Computed values

Q: What does r²SCAN give for Sc3Hf7C9 (R-3m)?
A: The volume is 13.2 Å³/atom.

Task: estimate the HSE result for LiSr2AgTe2F2 (P-4m2).
Answer: volume 22.5 Å³/atom

Task: estimate the r²SCAN result for Ni3Th9O16 (P-3m1).
Answer: volume 14.9 Å³/atom

Task: estimate the r2SCAN+rVV10 result for RhAsSe (R3).
Answer: volume 17.6 Å³/atom